Q: What does DFT (PBEsol) give for a neutral sulfur-site vacancy in nickel cobalt sulphide (I41/amd) (calculated in a cell of 28 atoms)?
A: The density of electronic states g(E) within roughly 0.4 eV on either side of the Fermi level is 0.647 states/eV per atom.

Task: estimate the DFT (PBEsol) result for a neutral sodium-site vacancy in AuNa2 (I4/mcm) (calculated in a cell of 24 atoms).
Answer: density of electronic states g(E) within roughly 0.4 eV on either side of the Fermi level 0.311 states/eV per atom

Task: estimate the LAK result for a molybdenum-for-tantalum substitution in ordered Ta0.5Nb0.5P (P-6m2) (1/9 substitution).
Answer: density of electronic states g(E) within roughly 0.4 eV on either side of the Fermi level 0.174 states/eV per atom

Q: What does revPBE give for a neutral tin-site vacancy in ordered Sn0.25Ge0.75 (P63mc) (calculated in a cell of 32 atoms)?
A: The density of electronic states g(E) within roughly 0.4 eV on either side of the Fermi level is 0.220 states/eV per atom.

Q: What does r2SCAN+rVV10 give for C4NbZr3 (R-3m)?
A: The density of electronic states g(E) within roughly 0.4 eV on either side of the Fermi level is 0.224 states/eV per atom.

Q: What does DFT (PBEsol) give for Cu3Ni (Pm-3m)?
A: The density of electronic states g(E) within roughly 0.4 eV on either side of the Fermi level is 0.559 states/eV per atom, the VRH shear modulus G is 60.96 GPa, the Hill-averaged Young's modulus is 164.7 GPa, the enthalpy of mixing ΔH_mix with respect to pure Fm-3m copper and Fm-3m nickel is 14.80 meV atom⁻¹, the ν_VRH is 0.351 and the polycrystalline longitudinal elastic wave velocity v_l is 5.314 km s⁻¹.

Task: estimate the DFT (PBEsol) result for Au substituting for Pd in PdZnAl6 (Pmmm) (25% Au).
Answer: density of electronic states g(E) within roughly 0.4 eV on either side of the Fermi level 0.339 states/eV per atom

Task: estimate the DFT (PBEsol) result for a neutral lithium-site vacancy (site 2 of 6) in Li11Mg (P-6m2) (calculated in a cell of 48 atoms).
Answer: density of electronic states g(E) within roughly 0.4 eV on either side of the Fermi level 0.461 states/eV per atom